Task: estimate the GGA-PBEsol result for Pd₃Co₅ [I4/mmm, tetragonal].
Answer: incompressibility 216 GPa

Q: What does PET-MAD-S 1.6 (machine-learned potential) give for half-Heusler IrTaGe?
A: The incompressibility is 189 GPa.

Task: estimate the PET-OMAD-S (machine-learned potential) result for PbY₃GeSi₂ [P1̄, triclinic].
Answer: incompressibility 74 GPa

Task: estimate the SevenNet-l3i5 (machine-learned potential) result for ZrSrBa₅O₈ [Immm, orthorhombic].
Answer: incompressibility 72 GPa

Task: estimate the PET-MAD-S 1.6 (machine-learned potential) result for AgZnMgF₅ [Cmc2₁, orthorhombic].
Answer: incompressibility 73 GPa

Q: What does PET-MAD-S 1.6 (machine-learned potential) give for Hf2ZrW3N6 [P3]?
A: The incompressibility is 284 GPa.

Q: What does N12 give for Ag₃Fr₃Sb₂ [R3̄m, rhombohedral]?
A: The incompressibility is 15 GPa.

Q: What does HSE06 hybrid DFT give for BiBaSb [C2/c, monoclinic]?
A: The incompressibility is 41 GPa.

Q: What does GGA-PBEsol give for Cu₂Ag₂EuSrGe₄ [C222, orthorhombic]?
A: The incompressibility is 82 GPa.

Q: What does GGA-PBEsol give for RhTa₅ [P4/mmm, tetragonal]?
A: The incompressibility is 225 GPa.

Q: What does PET-MAD-S 1.6 (machine-learned potential) give for Ba4SrPbCa2Se6S2 [P1]?
A: The incompressibility is 45 GPa.

Q: What does MACE-MPA-0 (machine-learned potential) give for TiCr₂Ag₂Se₆ [P3̄1m, trigonal]?
A: The incompressibility is 57 GPa.